Calculated properties

formula; space group; case; theory; remark; net p-electron spin within the atom's projector augmented-wave sphere [electrons]
baddeleyite-type HfO2; -; Ru incorporated on the Hf sublattice, charge +2, spin 1, about C1 symmetry, nucleus: O with 1 Ru at 1.98 Å and 2 Hf at 2.11 Å, 1.98 Å from the atom with the most spin; hybrid DFT (HSE06); -; 0.028
α-quartz SiO2; P3221; Zr on Si's site next to a vacancy of Si, charge -1, spin 1/2, about C1 symmetry, nucleus: O with 2 Si at 1.61 to 1.62 Å, 2.72 Å from the atom with the most spin; hybrid DFT (HSE06); -; 0.007
θ-Al2O3; C2/m; vacancy of Al, charge +1, spin 1, on the Al site with 4 O at a mean 1.77 Å, about C1 symmetry, nucleus: O with 1 O at 1.32 Å and 1 Al at 1.90 Å, 5.46 Å from the atom with the most spin; hybrid DFT (HSE06); the state is in doubt; 0.289